Calculated properties

1. CsCrTe₂(112̄0) in R3̄m, #166, 4.1 Å thick film: r²SCAN magnetization M 0.75 Bohr magnetons per atom
2. CrMn₂Ni in Fm3̄m, #225: GGA-PBEsol (remark: doubtful) magnetization M 1.02 Bohr magnetons per atom